Computed values

- SnMoTe4, sheet: BLYP (remark: doubtful) WF 4.2 eV
- NiTe, sheet, cell parameters taken from CuTe: PBEsol WF 4.4 eV
- GeSc2Se2Te2, sheet: LDA (remark: doubtful) WF 5.7 eV
- SnHfSe2Te2, sheet, uniaxial ΔL/L_0 = +4% along the in-plane direction orthogonal to a shortest lattice vector: r2SCAN (remark: doubtful) WF 5.7 eV
- ZrWS4, sheet, cell parameters taken from WMoS4: HSE06 (remark: doubtful: this k-mesh is coarse for a metal) WF 5.4 eV
- PbSTe, sheet, cell parameters taken from SnSTe: r2SCAN (remark: doubtful) WF 5.3 eV
- Re2TaS5Se, sheet: r2SCAN (remark: doubtful) WF 4.7 eV
- PtSe, sheet, on the lattice of PtTe: r2SCAN+rVV10 WF 5.4 eV
- GeBi2Se2Te2, sheet, ε_yy = +2%, other strain components zero, y in-plane and ⊥ shortest lattice vector: optB88-vdW (remark: doubtful) WF 4.7 eV
- SnVTiS6, sheet: r2SCAN+rVV10 WF 6.0 eV
- TaS2, sheet, in-plane strain: -1%, biaxial: MS2 WF 5.1 eV
- NbO2, sheet: rSCAN WF 7.2 eV